{"formula": "trigonal CdSi4P4Cl2", "sg": "P-3m1, #164", "xc": "r²SCAN+rVV10", "bulk modulus [GPa]": 37}
{"formula": "orthorhombic CsCuZrS3", "sg": "Cmcm, #63", "xc": "r²SCAN", "bulk modulus [GPa]": 44}
{"formula": "rhombohedral GdZnPO", "sg": "R-3m, #166", "xc": "r²SCAN", "bulk modulus [GPa]": 106}
{"formula": "tetragonal sodium manganese dioxide", "sg": "I41/amd, #141", "xc": "r²SCAN+U", "bulk modulus [GPa]": 114}
{"formula": "FeBPO4(OH)2", "sg": "P3221", "xc": "r²SCAN+U", "bulk modulus [GPa]": 96}
{"formula": "Li4Cd5Se4S3", "sg": "I-4m2", "case": "no spin", "xc": "r²SCAN", "bulk modulus [GPa]": 48}
{"formula": "orthorhombic NbSn2", "sg": "Fddd, #70", "xc": "GGA-PBE", "bulk modulus [GPa]": 97}
{"formula": "Pt2SeS", "sg": "P-4m2", "xc": "r²SCAN+rVV10", "bulk modulus [GPa]": 135}
{"formula": "orthorhombic VCoPt", "sg": "Imm2, #44", "case": "NSP calculation", "xc": "r²SCAN", "bulk modulus [GPa]": 260}
{"formula": "tetragonal uranium nitride chloride", "sg": "P4/nmm, #129", "xc": "r²SCAN", "bulk modulus [GPa]": 85}
{"formula": "ZrRuSi", "sg": "P-62m", "xc": "r²SCAN", "bulk modulus [GPa]": 203}
{"formula": "Mn2Fe2N", "sg": "P4/mmm", "xc": "r²SCAN", "bulk modulus [GPa]": 165}
{"formula": "tetragonal Tm2Ti2O5Te2", "sg": "I4/mmm, #139", "xc": "r²SCAN+rVV10", "bulk modulus [GPa]": 62}
{"formula": "tetragonal La3Ta2N6", "sg": "I4/mmm, #139", "xc": "r²SCAN", "bulk modulus [GPa]": 172}
{"formula": "tetragonal Ti2Cu5In", "sg": "P4/mmm, #123", "xc": "r²SCAN", "bulk modulus [GPa]": 145}
{"formula": "cubic antiperovskite Mg3SbN", "xc": "r²SCAN+rVV10", "bulk modulus [GPa]": 88}
{"formula": "La2Pt3Pb2Bi2", "sg": "P3m1", "xc": "r²SCAN+rVV10", "bulk modulus [GPa]": 84}
{"formula": "CrMo2O6", "sg": "P21/c", "xc": "GGA-PBE", "bulk modulus [GPa]": 222}
{"formula": "rhombohedral NaNbN2", "sg": "R-3m, #166", "xc": "r²SCAN", "bulk modulus [GPa]": 143}
{"formula": "orthorhombic VCuB", "sg": "Pnma, #62", "case": "NSP calculation", "xc": "r²SCAN", "bulk modulus [GPa]": 243}
{"formula": "hexagonal Na2CuBe3P3", "sg": "P63mc, #186", "xc": "r²SCAN+rVV10", "bulk modulus [GPa]": 64}
{"formula": "CsRu2P2", "sg": "I4/mmm", "xc": "r²SCAN", "bulk modulus [GPa]": 58}
{"formula": "orthorhombic TaMnP", "sg": "Pnma, #62", "xc": "r²SCAN", "bulk modulus [GPa]": 201}
{"formula": "tetragonal Ni2Ir3Be", "sg": "P4/mmm, #123", "xc": "r²SCAN", "bulk modulus [GPa]": 279}
{"formula": "Tb2PtAuZn2", "sg": "Pmc21", "xc": "GGA-PBE", "bulk modulus [GPa]": 93}
{"formula": "hexagonal Li3TaS4", "sg": "P63mc, #186", "xc": "r²SCAN", "bulk modulus [GPa]": 21}
{"formula": "hexagonal Mg2Ti2NbN5", "sg": "P63mc, #186", "xc": "r²SCAN", "bulk modulus [GPa]": 238}
{"formula": "hexagonal ScTa3N4", "sg": "P63/mmc, #194", "xc": "GGA-PBE", "bulk modulus [GPa]": 305}
{"formula": "hexagonal LaIr3B2", "sg": "P6/mmm, #191", "case": "NSP calculation", "xc": "r²SCAN", "bulk modulus [GPa]": 247}
{"formula": "tetragonal GdMg", "sg": "P4/mmm, #123", "xc": "r²SCAN+rVV10", "bulk modulus [GPa]": 42}
{"formula": "ZrTiAg", "sg": "I4mm", "xc": "r²SCAN", "bulk modulus [GPa]": 113}
{"formula": "orthorhombic CaAuSn", "sg": "Imm2, #44", "xc": "r²SCAN", "bulk modulus [GPa]": 63}